Calculated properties

D03-ordered triiron aluminide by HISS (remark: doubtful: the cells may be in different spin or electronic states, so their differences needn't come from the stated change) => cell volume per atom 13 Å³/atom
rhombohedral SnCdPb3Te5 (space group No. 160), ε_biax = -0.8% in the (0001) plane by PBEsol => cell volume per atom 31 Å³/atom
tetragonal sodium hydrogen selenide (NaHSe) (space group No. 129) by HSE06+D3 => cell volume per atom 22 Å³/atom
rhombohedral Sc3N (space group No. 167), ε_biax = -0.5% in the (10-10) plane by PBEsol => cell volume per atom 17 Å³/atom